First-principles data

## Li2ZrN2 in #164, anion: N
DFT (r2SCAN) results
ΔE_rxn for hydrolytic decomposition yielding NH3: -2.48 eV per H₂O

## U3B2N2 in R-3m, anion: N
DFT (r2SCAN) results
ΔE_rxn for hydrolytic decomposition yielding NH3: -2.71 eV per H₂O

## SrCuN in Pnma, anion: N
DFT (r2SCAN) results
ΔE_rxn for hydrolytic decomposition yielding NH3: -3.16 eV per H₂O